Calculated properties

NiTa2O6 (P42/mnm) | optB88-vdW | net magnetization: 0.22 μ_B/atom
GdVO4 (P4/nbm), -3% uniaxial strain along [110] | PBEsol | net magnetization: 1.17 μ_B/atom
MnPd2Cu (#225) | r2SCAN | net magnetization: 1.16 μ_B/atom
Hf3Co6Al2In (#71) | HSE06 | net magnetization: 0.72 μ_B/atom
HfVPtS6 (P3m1), on the lattice of HfNbPtS6 | HSE06 | net magnetization: 0.11 μ_B/atom
Ni4Cu3 (#146), at the lattice parameters of Pt4Cu3 | rMS-RPBEl | net magnetization: 0.35 μ_B/atom
SrLaFe (#63) | PBEsol+SOC | net magnetization: 0.29 μ_B/atom
Pd2Ni (#139), uniaxial strain ∥ [001]: +2% | OFR2 | net magnetization: 0.49 μ_B/atom
D019 Fe3Ga (P63/mmc), +0.8% biaxial strain in the (10-10) plane | MS-B86bl | net magnetization: 1.76 μ_B/atom
ScRuCo2C (#123) | HISS | net magnetization: 0.59 μ_B/atom
EuSnSeTe (#166) | HISS | net magnetization: 1.75 μ_B/atom
Y2Co2In (Immm), on the lattice of Y2Ir2In | HISS | net magnetization: 0.52 μ_B/atom
L21 MnCo2Ge, under biaxial strain of -4.5% in the (001) plane | r2SCAN+rVV10 | net magnetization: 1.25 μ_B/atom; vs observed: unstrained MnCo2Ge (L21, Fm-3m): saturation moment per atom = 1.28 μB (spontaneous magnetisation at 4.2 or 5 K)
W2MoCr (Fm-3m), on the lattice of V2MoCr | LAK | net magnetization: 0.06 μ_B/atom
Au2MnGeS4 (#82), at the lattice parameters of Ag2MnGeS4 | PBEsol | net magnetization: 0.00 μ_B/atom
Nb3CrC4 (#221), under biaxial strain of +1% in the (001) plane | r2SCAN | net magnetization: 0.29 μ_B/atom
HgMn3Se3Te (#156) | optB88-vdW+SOC (remark: not the ground state) | net magnetization: 1.87 μ_B/atom
Ge2MnTe4 (#12) | HSE06 | net magnetization: 0.56 μ_B/atom
TiNiCo5 (#123), at the lattice parameters of TiNiPt5 | BEEF-vdW (remark: doubtful) | net magnetization: 1.15 μ_B/atom
MnCoPtNi (Pmmm), +0.75% biaxial strain in the (001) plane | PBEsol | net magnetization: 1.10 μ_B/atom
Cu2NiSiSe4 (Fmm2) | M06-SX | net magnetization: 0.00 μ_B/atom
MgZrCo4 (#216) | HSE06 | net magnetization: 1.05 μ_B/atom
FeCo3Ni2 (#10) | optB86b-vdW | net magnetization: 1.42 μ_B/atom
Mg2Ti3Ag (P4/mmm) | vdW-DF2 | net magnetization: 0.24 μ_B/atom